Calculated properties

interstitial O at the coincidence interface of Al-terminated θ-CuAl2(001) with O-terminated α-quartz SiO2(0001), most stable site, one solute atom per 1.08 nm², matched at 3:5 surface cells, rotated by 15°, SiO2 strained by 3.5% and -0.4% | r²SCAN (remark: an idealized interface, with no sites tried inside the SiO2; the partner has distorted) | minimum O-Al distance from the solute: 1.78 angstrom | q_Bader of the O solute: -1.80 e | oxygen solute atomic volume from Voronoi analysis: 13.8 Å^3
CH₂OH(ads) → HCHO(ads) + H(ads) on TiN(100) with mixed N/Ti termination | r2SCAN+rVV10//rev-vdW-DF2 (remark: the same calculation in rev-vdW-DF2 missed its lab check) | energy barrier for the surface reaction from the adsorbed initial state: 0.65 eV
vanadium disilicide (space group P6₂22, hexagonal), (112̄1) slab, outer planes as cut: VSi2/Si/VSi/VSi2 at depths of 0.0/0.3/0.4/1.8 Å | r2SCAN+rVV10//rev-vdW-DF2 (remark: not checked against measurements) | work function φ: 4.52 eV; vs expt.: VSi2 (P6222): work function 3.2 eV (298 K)
an extra Ru atom in amorphous Zr2Al2O7, mean over cells' lowest sites | DD-PBE0 on r2SCAN geometries (remark: not checked against measurements; a learned potential made the glass) | (+3/+4) defect level above the top of the valence band: 2.09 eV | (+2/+3) defect level above the top of the valence band: 2.91 eV | (0/+2) defect level above the top of the valence band: 3.79 eV | (-1/0) defect level above the top of the valence band: 5.03 eV
silver (space group Fm3̄m, cubic), H interstitial (Hᵢ), another low site, H next to 4 Ag, 1.78 Å from the nearest ideal Ag site | r2SCAN+rVV10 on rescaled r2SCAN geometries (remark: not checked against measurements) | ΔE without ZPE vs. the lowest-energy r2SCAN site (H next to 6 Ag): 0.08 eV
tetragonal P42/nmc phase of HfO₂ with Al (6.25% of cation sites) and Y (6.25% of cation sites), charge-balanced by vacancies on 3.12% of the O sublattice, stress-free, one quasi-random Hf28Al2Y2O62 cell | GGA-PBEsol (remark: not checked against measurements; the tetragonal cell is distorted, and is tetragonal only on average) | mean optical dielectric constant: 4.94
monoclinic hafnium oxide (space group P2₁/c, monoclinic), vanadium substitutional on Hf | HSE (remark: this method missed its lab check on levels) | PL FWHM (300 K, electron capture, initial charge 0): 0.74 eV
SiI₂/IrSi(011), Si-terminated, axes b < a < c | detailed balance with unit sticking on rev-vdW-DF2 (remark: this method missed its lab check on binding energies) | lg(k_des/s⁻¹) at T = 200 °C: -17.0 | lg(k_des/s⁻¹) at T = 300 °C: -11.0 | lg(k_des/s⁻¹) at T = 400 °C: -6.8
gas-phase formation of Zn(CH₃)Cl and CH₄ from Zn(CH₃)₂ and HCl by protonolysis | transition-state theory with Eckart tunneling on CCSD(T)//ωB97X-D3(BJ) (remark: the same calculation in ωB97M-V missed its lab check on rates; its basis overbinds saddles with such heavy atoms, so the barrier is probably too low) | base-10 logarithm of the limiting high-pressure rate constant k∞ in cm³ molecule⁻¹ s⁻¹ at 100 °C: -17.0 | base-10 logarithm of the limiting high-pressure rate constant k∞ in cm³ molecule⁻¹ s⁻¹ at 200 °C: -16.0 | base-10 logarithm of the limiting high-pressure rate constant k∞ in cm³ molecule⁻¹ s⁻¹ at 300 °C: -15.4 | base-10 logarithm of the limiting high-pressure rate constant k∞ in cm³ molecule⁻¹ s⁻¹ at 400 °C: -14.9
V_O–2H complex near the a-SiO₂/a-InGaZnO₄ interface in model 2, 2.3 Å into the amorphous InGaZnO4 from interface 1 | HSE (remark: one site in one model; one charge is only metastable; the glass itself may hold the carrier; the passivant doesn't stay bonded at the defect; the defect moves or rebonds away from this site; an unsure charge correction; its depth differs with its charge; this method missed its lab check) | Et − Ev (+4/+2), a-InGaZnO₄: 3.40 eV | Et − Ev (+4/0), a-InGaZnO₄: 3.08 eV
(101)-oriented alpha-cristobalite SiO₂ with 4.9 Q3 Si-OH surface sites per nm², band of the Si-O stretch of OH bonded to Si (mixed with the motion of the slab's own bonds; the higher in wavenumber of 2 such; one mode per cell) at the reacting site after the step O-H* + Mo(NtBu)2(NMe2)2 → O-Mo(NtBu)2(NMe2)* + HNMe2, 1.6 nm² cell | r2SCAN+rVV10 (remark: such values missed their lab check in r2SCAN+rVV10; the product may have lower forms) | harmonic wavenumber: 952 cm-1 | harmonic frequency with H replaced by D: 950 cm-1
LaF3(0001), reaction La(NH3)2* + 3 F* → La vacancy + LaF3(NH3)2(g) at a top La atom (originally bonded to 9 F), 1.33 nm² cell | HSE06-D3(BJ)//r2SCAN+rVV10 (remark: not checked against measurements; a state may be metastable) | desorption energy (E_des) of the etch product: 5.12 eV